{"formula": "amorphous gallium-zinc oxide (5:1 Ga:Zn)", "case": "Ga atom (with a share of the trapped electrons; neighbours O at 1.91, 1.92 and 1.98 Å; nearest metal Ga at 2.60 Å; 1.38 Å from the defect) at an O vacancy (charge 0; the missing O was bonded to 3 Ga; nearest metals Ga at 1.4 Å, Ga at 1.6 Å, Ga at 2.0 Å, Ga at 2.8 Å and Zn at 3.1 Å)", "xc": "r2SCAN ΔSCF", "remark": "not checked against measurements; a learned potential made the glass", "core-level Ga 2p binding-energy shift (relative to its element's mean in the defect-free film) [eV]": -0.56}
{"formula": "amorphous gallium-zinc oxide (1:1 Ga:Zn)", "case": "Ga atom (neighbours O at 1.81, 1.87 and 1.87 Å; H at 1.59 Å; nearest metal Zn at 2.93 Å; 1.59 Å from the defect) at an O vacancy holding one H (charge -1; as H on metal; the missing O was bonded to 2 Ga and 1 Zn; nearest metals Ga at 1.8 Å, Ga at 1.8 Å, Zn at 2.4 Å, Zn at 3.0 Å and Zn at 3.3 Å)", "xc": "HSE06 ΔSCF on r2SCAN geometries", "remark": "not checked against measurements; a learned potential made the glass; metals trap two of the electrons; without the cell's charged background, about 0.2 eV higher per unit of positive charge", "core-level Ga 2p binding-energy shift (relative to its element's mean in the defect-free film) [eV]": -0.64}
{"formula": "amorphous In-Ga oxide (In:Ga = 1:1)", "case": "Ga atom (with a share of the trapped electrons; neighbours O at 1.93, 1.96 and 2.00 Å; nearest metal In at 2.80 Å; 1.57 Å from the defect) at an O vacancy (charge 0; the missing O was bonded to 3 In and 1 Ga; nearest metals Ga at 1.6 Å, In at 2.1 Å, In at 2.6 Å, In at 2.6 Å and Ga at 3.6 Å)", "xc": "LAK ΔSCF on r2SCAN geometries", "remark": "not checked against measurements; a learned potential made the glass", "core-level Ga 2p binding-energy shift (relative to its element's mean in the defect-free film) [eV]": -0.10}
{"formula": "amorphous Ga-Zn oxide (Ga:Zn = 2:1)", "case": "Ga atom (with a share of the trapped electrons; neighbours O at 1.87, 1.89 and 1.94 Å; nearest metal Ga at 2.43 Å; 1.31 Å from the defect) at an O vacancy (charge 0; the missing O was bonded to 3 Ga; nearest metals Ga at 1.3 Å, Ga at 1.8 Å, Ga at 2.9 Å, Zn at 3.4 Å and Ga at 3.5 Å)", "xc": "HSE06 ΔSCF on r2SCAN geometries", "remark": "not checked against measurements; a learned potential made the glass; includes a lasting rearrangement of the glass", "core-level Ga 2p binding-energy shift (relative to its element's mean in the defect-free film) [eV]": -0.62}